Computed values

| compound | space group | method | remark | magnetic moment per atom [μ_B/atom] |
|---|---|---|---|---|
| YMoSbO7 | No. 147 | r2SCAN+rVV10 | - | 0.00 |
| NaFeOF2 | No. 194 | r2SCAN+U | - | 0.00 |
| CrIr2Ag | C2/m | r2SCAN meta-GGA | - | 0.05 |
| SiB20P20 | No. 1 | r2SCAN meta-GGA | - | 0.00 |
| Ba2NdTi3H3O6 | No. 194 | r2SCAN meta-GGA | 4f moments left out | 0.00 |
| Cu2B2O5 | C2/m | r2SCAN+U | - | 0.00 |
| FeSn4 | No. 123 | r2SCAN meta-GGA | - | 0.00 |
| GaSn2O3(BO3) | No. 7 | r2SCAN+rVV10 | - | 0.00 |
| CuScO | P-1 | r2SCAN meta-GGA | - | 0.00 |
| Co3In | No. 129 | r2SCAN meta-GGA | the magnetic order is undecided | 1.29 |
| MnIr3 | Pm-3m | r2SCAN meta-GGA | - | 0.00 |
| CdZn3As2I2 | No. 5 | HSE06 hybrid DFT | - | 0.00 |
| Sn5Te4 | P-3m1 | r2SCAN+rVV10 | - | 0.00 |
| Ti6C2N | No. 136 | r2SCAN meta-GGA | - | 0.00 |
| Ca3Co3Fe2O12 | No. 230 | r2SCAN+U | - | 0.25 |
| Ca2NiRh5B2 | P4/mbm | GGA-PBEsol | - | 0.10 |
| Mo2Se5 | No. 12 | r2SCAN+rVV10 | the magnetic order is undecided | 0.02 |
| Sc6Ge | No. 162 | r2SCAN meta-GGA | - | 0.00 |
| LiMn2N3 | No. 36 | r2SCAN meta-GGA | - | 0.00 |
| Fe6Ni2N | No. 123 | r2SCAN meta-GGA | the magnetic order is undecided | 0.00 |
| Mg2FeGaMo2O8 | No. 51 | r2SCAN+U | - | 0.00 |
| LaCo4Ge6 | No. 121 | r2SCAN meta-GGA | - | 0.00 |
| BaNi2TiO6 | No. 12 | r2SCAN+U | - | 0.00 |
| Mg5CrAs4 | No. 156 | r2SCAN+rVV10 | - | 0.01 |
| Fe2GeO5 | No. 2 | r2SCAN+U | - | 0.00 |
| CuBS2 | No. 33 | r2SCAN meta-GGA | - | 0.00 |
| LuZrMnB6 | P6mm | r2SCAN meta-GGA | - | 0.31 |
| Cu5InSe4 | No. 7 | r2SCAN+rVV10 | - | 0.00 |
| Sc2Pd5Bi3 | Pm | r2SCAN+rVV10 | - | 0.00 |
| Ca3Pm3TlGeN2 | R-3m | r2SCAN+rVV10 | 4f moments left out | 0.00 |
| P2O5 | No. 11 | r2SCAN+rVV10 | - | 0.00 |
| Sr2La3Fe2Nb2P2N7 | No. 139 | r2SCAN meta-GGA | - | 0.00 |